DFT results

formula & case & method & remark & segregation energy from the film's middle (negative if favorable) [eV per Dy] \\
\hline
t-HfO₂ (101) slab in vacuum (P42/nmc, 6 cation layers) & indexing cell: 3.6 × 3.6 × 5.2 Å, surfaces: bare, defects per 45 Å² cell: 2 Dy_Hf and 1 V_O, dopant position: second cation layer & PBEsol on r²SCAN+rVV10 geometries & the same calculation in r2SCAN+rVV10 missed its lab check; the doped film is only metastable; the doped film is only metastable with the dopants in the middle & -0.475 \\